We ran detailed balance with unit sticking on r²SCAN+rVV10//rev-vdW-DF2 on cyclo[CH2CH2CH2CH2CH2](ads) on Mo(321) (remark: the same calculation in rev-vdW-DF2 missed its lab check on binding energies) and found that its common logarithm of the desorption rate coefficient k_des in s⁻¹ at 200 °C is 8.2, its common logarithm of the desorption rate coefficient k_des in s⁻¹ at 300 °C is 9.7 and its common logarithm of the desorption rate coefficient k_des in s⁻¹ at 400 °C is 10.7.